First-principles data

Crystal, Functional, Right-atom Si 2p BE shift [eV]
NC–Si(μ-CH2)Si–NH2 dimer structure strained by −1.35%, "VASP (PBE, half hole)", 0.64
Br–Si–NH–Si–F dimers, "VASP (PBE, half hole)", 1.51